Compound & Space group & Case & Functional & Remark & Highest-frequency Γ mode without LO–TO splitting [1/cm] \\
\hline
LaBi2O4Br & P4/mmm & - & r2SCAN & without LO-TO splitting & 511 \\
Hf$_{3}$Te$_{5}$Se & R3, rhombohedral & - & optB88-vdW & without LO-TO splitting & 187 \\
NiPtAl$_{2}$ & P4/mmm, tetragonal & +1.6% strain along the [001] axis, no transverse cell relaxation & r2SCAN & without LO-TO splitting & 334 \\
In3Ga2As4P & R3m & - & PET-OMAD-S (machine-learned potential) & without LO-TO splitting & 320 \\
ordered Hg$_{0.5}$Zn$_{0.5}$Te & I-42d, tetragonal & - & r2SCAN & without LO-TO splitting & 178 \\
Au2TeS3 & Cc & - & r2SCAN & without LO-TO splitting & 355 \\
Mg2AgInS4 & Cm & - & r2SCAN & without LO-TO splitting & 382 \\
Ti$_{5}$MoCo$_{4}$ & P4/mmm, tetragonal & under biaxial strain of +1.5% in the (110) plane, other dimensions fixed & EAM (force field) & without LO-TO splitting & 260 \\